Formula & Symmetry & System & experimental value & Functional & Remark & Result \\
\hline
Ta2W & C2/m, #12 & niobium atom occupying a tungsten lattice site, 1-in-12 replacement & - & WC & doubtful: it includes the strain energy of another functional's geometry & substitution energy 0.19 eV \\
YZr2N3 & P-3m1, #164 & scandium atom occupying a zirconium lattice site, 1-in-8 replacement & - & r2SCAN+SOC & - & density of states N(E) averaged over approximately E_F ± 0.4 eV 0.258 states/eV per atom \\
chalcopyrite magnesium germanium phosphide & - & niobium atom occupying a germanium lattice site, 1-in-8 replacement & undoped MgGeP2 (sphalerite, F-43m): band gap 2.0 eV & DSH & doubtful & calculated widest band gap in the vicinity of the Fermi level 1.282 eV \\
Ti2WCo & P4/mmm, #123 & neutral vacancy on the titanium sublattice, 32-atom supercell, elemental reference states & - & DFT-r2SCAN & - & defect formation energy 3.57 eV \\
Rb3NaRu2O8 & P-3m1, #164 & neutral interstitial rubidium, 28 atoms per supercell & - & DFT-HSE06 & - & calculated widest band gap in the vicinity of the Fermi level 1.232 eV; calculated E_LUMO − E_HOMO 0.054 eV; total spin moment m_s of the cell 7 μ_B; largest local magnetic moment (spin contribution) 0.935 μ_B \\
Ag6InGa8 & R-3, #148 & - & - & r2SCAN+D3(BJ) & doubtful & density of states N(E) averaged over approximately E_F ± 0.4 eV 0.257 states/eV per atom \\
Ag2HgGeSSe3(010) & Cm, #8 & t_film = 12.4 Å & - & DFT-PBEsol & - & γ_surf 0.35 J/m2 \\
HfCuAl5 & P4/mmm & - & - & r2SCAN+rVV10 & - & density of states N(E) averaged over approximately E_F ± 0.4 eV 0.407 states/eV per atom \\